Computed values

0.25 ML O(fcc)/Ir(111)-(2×2), surface Ir atom (bonded to 9 Ir, and to O of the adsorbate; 1.2 Å below the adsorbate-free surface's top heavy atom) beside intact adsorbed acetic acid, 0.98 nm⁻² coverage; PBEsol ΔSCF on r2SCAN+rVV10 geometries (remark: at best metastable, as a reacted form is lower); Ir 4f7/2 binding energy (referenced to the Fermi level, calibrated to one measured line): 60.54 eV; E_B(Ir 4f7/2) − E_B(substrate Ir 4f7/2): -0.27 eV